Task: estimate the transition-state theory on ωB97M-V//r2SCAN+rVV10 result for the reaction O-Si(SiCl3)Cl2* + H → O-Si(SiCl3)Cl* + HCl (ligand's removal by a hydrogen atom; following O-H* + Si2Cl6 → O-Si(SiCl3)Cl2* + HCl; the grafted Si is bonded to one O of the surface; SiCl3 = trichlorosilyl) on α-cristobalite SiO2(101) with 4.9 single silanols per nm² (1.63 nm² cell) (remark: not checked against measurements).
Answer: log10 of the reaction rate per free site in s⁻¹ from the gas at 1 Torr and 100 °C -6.4, log10 of the reaction rate per free site in s⁻¹ from the gas at 1 Torr and 200 °C -3.9, log10 of the reaction rate per free site in s⁻¹ from the gas at 1 Torr and 300 °C -2.2 and log10 of the reaction rate per free site in s⁻¹ from the gas at 1 Torr and 400 °C -1.1

Task: estimate the transition-state theory on ωB97M-V//r2SCAN+rVV10 with a CCSD(T) cluster correction result for the reaction SiH4(g) + H* → SiH3* + H2(g) (exchange with a surface group; the molecule's Si atom gives one of its own H atoms to the leaving group, and takes the surface's) at a surface Si atom on strained Si(001)-2x1:H (+1.5% in-plane, negative for compression) (2.44 nm² surface cell) (remark: not checked against measurements).
Answer: log10 of the reaction rate per free site in s⁻¹ from the gas at 1 Torr and 400 °C -12.4, log10 of the reaction rate per free site in s⁻¹ from the gas at 1 Torr and 600 °C -8.2, log10 of the reaction rate per free site in s⁻¹ from the gas at 1 Torr and 800 °C -5.5, log10 of the reaction rate per free site in s⁻¹ from the gas at 1 Torr and 1000 °C -3.7, log10 of the rate coefficient in s⁻¹ for crossing the barrier out of the adsorbed state at 400 °C -5.4 and log10 of the rate coefficient in s⁻¹ for crossing the barrier out of the adsorbed state at 600 °C -1.0

Task: estimate the transition-state theory on rev-vdW-DF2//r2SCAN+rVV10 result for the etch step (*N)2(*NH)SiF + H2O(g) → (*N)2SiF(OH)···*NH2 (H2O adding across the Si-N back bond (to *NH)) on β-Si₃N₄(0001) passivated by 6.0 NH₂ and 6.0 NH per nm² (1.50 nm² surface cell) (remark: r2SCAN+rVV10 missed its lab check on barriers).
Answer: log10 of the reaction rate per free site (s⁻¹) from the gas at 1 Torr and 25 °C -19.0, log10 of the reaction rate per free site (s⁻¹) from the gas at 1 Torr and 250 °C -10.2, log10 of the reaction rate per free site (s⁻¹) from the gas at 1 Torr and 600 °C -5.4, log10 of the unimolecular rate constant in s⁻¹ at 25 °C, adsorbed state to transition state -15.1, log10 of the unimolecular rate constant in s⁻¹ at 250 °C, adsorbed state to transition state -4.0 and log10 of the unimolecular rate constant in s⁻¹ at 600 °C, adsorbed state to transition state 1.9

Q: What does transition-state theory on r2SCAN+rVV10 give for the reaction Si2H6(g) → Si2H5* + H* (dissociative adsorption) at the two atoms of one dimer (bare Ge and bare Ge) on otherwise H-passivated Si(001)-2×1 surface (2.36 nm² surface cell) (remark: this method missed its lab check on barriers)?
A: The log10 of the reaction rate per free site in s⁻¹ from the gas at 1 Torr and 400 °C is 1.5, the log10 of the reaction rate per free site in s⁻¹ from the gas at 1 Torr and 600 °C is 1.6, the log10 of the reaction rate per free site in s⁻¹ from the gas at 1 Torr and 800 °C is 1.8, the log10 of the reaction rate per free site in s⁻¹ from the gas at 1 Torr and 1000 °C is 1.9, the log10 of the rate coefficient in s⁻¹ for crossing the barrier out of the adsorbed state at 400 °C is 9.2 and the log10 of the rate coefficient in s⁻¹ for crossing the barrier out of the adsorbed state at 600 °C is 9.9.